At the r2SCAN+rVV10 level, an MFM capacitor at V = 0 (film: Pca21 Hf₀.₅Zr₀.₅O₂ (001), both electrodes: TiN (111) with N termination) (8 cation planes thick, ordered alloy, rock-salt TiN strained to fit the film, abrupt single-domain model, polarization counted from cubic fluorite, with 1/2 O added for each outermost cation at its top interface, polarized toward the top interface) (remark: not checked against measurements; an electrode reconstructed) shows a P⊥(mid-film)/P⊥(bulk) of 106 %.